First-principles data

Task: estimate the r2SCAN+rVV10 result for Eu2IBr3 (#186).
Answer: iodine electric field gradient (V_zz) 1.06 ×10²¹ V/m², I quadrupolar asymmetry parameter η_Q 0.00, magnitude of C_Q(I) 17.6 MHz and highest nuclear quadrupole resonance frequency of iodine 5.27 MHz

Task: estimate the r2SCAN+rVV10 result for Tl2ThBr6 (P21/c).
Answer: thallium electric field gradient (V_zz) -3.46 ×10²¹ V/m², Tl quadrupolar asymmetry parameter η_Q 0.38, thorium electric field gradient (V_zz) -3.92 ×10²¹ V/m², Th quadrupolar asymmetry parameter η_Q 0.98, magnitude of C_Q(Th) 295 MHz and highest nuclear quadrupole resonance frequency of thorium 78.2 MHz

Task: estimate the r2SCAN result for Fe10HfLa (#47).
Answer: lanthanum electric field gradient (V_zz) -12.4 ×10²¹ V/m², La quadrupolar asymmetry parameter η_Q 0.45, magnitude of C_Q(La) 62.0 MHz, highest nuclear quadrupole resonance frequency of lanthanum 13.0 MHz, hafnium electric field gradient (V_zz) 24.5 ×10²¹ V/m² and Hf quadrupolar asymmetry parameter η_Q 0.17

Task: estimate the r2SCAN result for La2Au9Zn3 (C222).
Answer: lanthanum electric field gradient (V_zz) -2.38 ×10²¹ V/m², La quadrupolar asymmetry parameter η_Q 0.03, magnitude of C_Q(La) 11.8 MHz and highest nuclear quadrupole resonance frequency of lanthanum 2.54 MHz

Q: What does r2SCAN+rVV10 give for C16H12MnN8 (#15)?
A: The manganese electric field gradient (V_zz) is 1.21 ×10²¹ V/m², the Mn quadrupolar asymmetry parameter η_Q is 0.43, the magnitude of C_Q(Mn) is 9.65 MHz and the highest nuclear quadrupole resonance frequency of manganese is 2.80 MHz.

Task: estimate the r2SCAN+rVV10 result for CeOBr2 (#194).
Answer: bromine electric field gradient (V_zz) 8.44 ×10²¹ V/m², Br quadrupolar asymmetry parameter η_Q 0.00, magnitude of C_Q(Br) 63.0 MHz and highest nuclear quadrupole resonance frequency of bromine 31.5 MHz

Task: estimate the r2SCAN+U result for VW3P6O24 (#1).
Answer: vanadium electric field gradient (V_zz) -7.45 ×10²¹ V/m², V quadrupolar asymmetry parameter η_Q 0.81, magnitude of C_Q(V) 9.37 MHz and highest nuclear quadrupole resonance frequency of vanadium 1.87 MHz

Q: What does r2SCAN give for Ru2CoZrB (#123)?
A: The boron electric field gradient (V_zz) is 0.08 ×10²¹ V/m², the B quadrupolar asymmetry parameter η_Q is 0.00, the magnitude of C_Q(B) is 0.082 MHz and the highest nuclear quadrupole resonance frequency of boron is 0.041 MHz.